Simulation summary

[PBEsol on HSE06 geometries] rutile GeO2, chromium on the germanium site (Cr_{Ge}), charge 0, spin 1, about D2h symmetry, nucleus: Ge with 6 O at 1.86 to 1.91 Å, 2.87 Å from the atom with the most spin, mean of 2 alike (remark: the sign means little, as η is near 1): quadrupole coupling eQVzz/h of ⁷³Ge = 15.5 MHz